Pt2ZnCu5 [I4/mmm]
functional: r2SCAN+SOC
heat of formation: -0.24 eV per atom